We ran r²SCAN on HfTaN in Cmmm (on the lattice of HfZrN) and found that its mean distance to the nearest neighbour is 2.212 Å and its mean distance from the Ta site to its 3 nearest neighbours is 2.272 Å.
We ran r²SCAN on Y2In in P6_3/mmc (uniaxially strained by +2.4% along [1-100], zero transverse strain) and found that its mean distance to the nearest neighbour is 3.224 Å, its shortest distance from Y to its first shell of neighbours is 3.143 Å and its longest distance from Y to its first shell of neighbours is 3.645 Å.
We ran r²SCAN on LiPd2Sn in Fm-3m (constrained to the ZrPd2Sn lattice) and found that its mean distance to the nearest neighbour is 2.855 Å and its mean distance from the Li site to its 8 nearest neighbours is 2.855 Å.
When palmierite-type strontium orthovanadate ((10-10)-plane biaxial strain: +3%, cell clamped out of plane) is calculated with r²SCAN, the mean distance to the nearest neighbour is 1.906 Å, the shortest distance from V to its first shell of neighbours is 1.702 Å and the longest distance from V to its first shell of neighbours is 1.724 Å.